First-principles data

Ga₂AlP₂As (No. 156) | PBE | formation energy -0.46 eV/atom
K4Ta2Sb2O11N (Amm2), close pair | LDA (remark: doubtful: it includes the strain energy of another functional's geometry) | interaction energy of the pair (negative for attraction) -0.514 eV
Cd₃S₂Se (No. 44) | HSE06@PBE | calculated band gap 1.68 eV
Hg₅Se₂Te₃ (No. 8), Ga on the Hg site (GaHg) (site 5 of 5), 1 in every 15 substituted | PBE | calculated gap between filled and empty levels 0.000 eV
ScAuGe (No. 186), (101̄0) surface plane, 3.7 Å thick film | PBEsol | density of states within about 0.2 eV of the Fermi level 1.157 states/eV per atom
Zr₄As₅P₃ (No. 6), Sb on the As site (SbAs) (site 3 of 5), 10% Sb substitution | LDA | lattice constant a 6.657 Å | lattice constant b 3.606 Å | lattice constant c 8.932 Å | mean distance from the doped site to its 8 nearest neighbours 2.777 Å | change in volume per atom 1.888 %
Fe₂O₃ (No. 167), (101̄1) surface plane, 5.8 Å thick film | PBEsol | net magnetic moment 0.80 μB/atom
L12 Pd₃Fe, (1 1 1) surface plane, 11.0 Å thick film | r2SCAN | net magnetic moment 1.13 μB/atom